## KLi$_{2}$PS$_{4}$ in No. 121
r²SCAN results
electronic contribution to the dielectric constant from r2SCAN: 3.90

## Ca$_{3}$Pd$_{4}$As$_{4}$(0 1 1) surface in No. 71
r²SCAN results
WF: 2.81 eV

## TlAg$_{7}$Au$_{8}$F$_{32}$ in No. 97
PBE0 results
mean atomic volume: 16.2 Å³/atom

## Hf$_{3}$SiO$_{8}$(1 0 3) surface in No. 121
r²SCAN results
surface energy: 1.63 J/m2

## BeCdGe$_{2}$As$_{4}$ in No. 121, start: HSE06
GW (G0W0 from HSE06) results
computed bandgap energy: 0.36 eV

## SrTa$_{2}$O$_{6}$(2 0 1) surface in No. 62
r²SCAN results
ionization potential: 6.01 eV

## AuRuTe$_{4}$(0 0 1) surface in No. 10
r²SCAN results
surface energy: 0.39 J/m2

## ZrIrAl in P-62m, (20-21) surface
r²SCAN results
surface energy: 1.96 J/m2

## SrPbTi$_{2}$O$_{6}$ in No. 38
r²SCAN+U results
weight fraction released as O$_{2}$ in the first step: 2.2 %

## Ba$_{3}$Zr$_{2}$S$_{7}$(1 0 0) surface in No. 139
r²SCAN+rVV10 results
surface energy: 0.65 J/m2

## ScRhO$_{3}$ in No. 14
r²SCAN results
enthalpy of formation: -2.37 eV per atom

## CdZnSe2 in P-4m2, (112) surface
the study of adsorption in HSE06+D4 (starting from r²SCAN+rVV10's structures) results
E$_{ads}$ of CO (HSE06+D4): -0.36 eV